Simulation summary

Q: What does r2SCAN meta-GGA give for Y2ZnTiO6 [R3, rhombohedral]?
A: The quadrupole coupling size (Ti) is 10.6 MHz and the highest NQR line (Ti) is 2.26 MHz.

Task: estimate the r²SCAN+rVV10 shifted to the HSE06 gap result for Ge2Br3F [C2/m, monoclinic].
Answer: refractive index at long wavelengths 2.12, electronic permittivity 4.50, refractive index at 589 nm 2.23, birefringence at long wavelengths 0.316, birefringence at 589 nm 0.389 and Abbe number 13

Task: estimate the r2SCAN meta-GGA result for Hf2Co2Ni5 [C2/m, monoclinic].
Answer: volume 13 Å³/atom

Task: estimate the r2SCAN meta-GGA result for Y3Rh4Ge4 [Immm, orthorhombic].
Answer: colour CIELAB (L*) 74, colour CIELAB (a*) 8, colour CIELAB (b*) -1 and colour CIELAB (C*) 8

Q: What does HSE06 hybrid DFT give for CaCr2Se4 [P2/m, monoclinic]?
A: The computed band gap is 1.0 eV.

Task: estimate the r2SCAN meta-GGA result for Au2MnIn [Fm-3m].
Answer: sizes of spin moments (with spin-orbit coupling, Mn) 4.26 μB and net spin moment (with spin-orbit coupling) 4.27 μB per formula unit

Task: estimate the r²SCAN+U result for CaWF6 [R-3, rhombohedral] (remark: elastically unstable).
Answer: elastic constant (C15) 12.4 GPa

Task: estimate the r²SCAN+rVV10 result for KNaNpSe3 [P21/m, monoclinic].
Answer: distance to the next valence band of its spin 0.03 eV